Calculated properties

an O vacancy with added F near the interface of amorphous SiO2 on amorphous InGaZnO4, 6.4 Å into the amorphous InGaZnO4 from interface 1 by HSE06 (remark: one site in one model; a nearby site is lower; a lower state of another sort isn't counted; a lower structure may be missing; not checked against measurements) => binding energy versus interstitial F 5.1 Å into amorphous InGaZnO4, positive if bound, p-type limit with EF at the a-InGaZnO4 VBM 2.18 eV, F dissociation energy to interstitial F 5.1 Å into a-InGaZnO4, EF at mid-gap of a-InGaZnO4 2.18 eV